crystal, space group, case, method, result
V2Hf4Ge5, Ibam, -, PET-OMat-S (machine-learned potential), E_form -0.61 eV atom⁻¹
Ge6H18F2N2Pd, C2/m, -, r2SCAN+rVV10, average distance from the Ge site to the atoms in its nearest-neighbour shell 1.526 angstrom
Cu2SO3, P2_1/c, -1.6% biaxial strain in the (010) plane, r2SCAN meta-GGA, conduction-band effective mass 1.88 mₑ
PtSrP6, C2/m, -, GGA-PBEsol, K_0 50 GPa
Ag12Al5Ga, P-62m, -, r2SCAN meta-GGA, atomic volume 16.5 A^3/atom
ordered Hf0.5Zr0.5NbO4, Cm, -, SevenNet-0 (machine-learned potential), atomic volume 13.7 A^3/atom
Sc2Mg2O5, P6_3/mmc, -, mTASK, conduction-band effective mass 0.77 mₑ
InNiCuMg, F-43m, -, GGA-PBEsol, C44 79.50 GPa; ν_H 0.320; longitudinal sound speed in the polycrystalline material 4.771 km/s; S-wave velocity of the polycrystalline material 2.454 km/s; Debye temperature Θ_D from the average sound velocity 333.6 K